Simulation summary

crystal; space group; case; method; result
BiTe; Fm-3m; +1.5% biaxial strain in the (001) plane, other dimensions held; DFT-r2SCAN; "average distance from each atom to its closest neighbor 3.234 Å; minimum first-shell coordination distance d_min of Te 3.234 Å; distance from tellurium to the furthest atom in its first coordination sphere 3.283 Å"
trigonal HfMo₃N₆W₂; #156; constrained to the HfMo₃Cr₂N₆ lattice; DFT-r2SCAN; "average distance from each atom to its closest neighbor 2.136 Å; average W-site bond length (6 nearest neighbors) 2.135 Å"
orthorhombic CdGeK₂; #63; constrained to the K₂CdSn lattice; DFT-r2SCAN; "average distance from each atom to its closest neighbor 3.167 Å; average Ge-site bond length (2 nearest neighbors) 2.642 Å"
tetragonal AlCu₃Te₄; #121; ε = +2% along [001], all other strain components zero; DFT-r2SCAN; "average distance from each atom to its closest neighbor 2.577 Å; minimum first-shell coordination distance d_min of Te 2.564 Å; distance from tellurium to the furthest atom in its first coordination sphere 2.648 Å"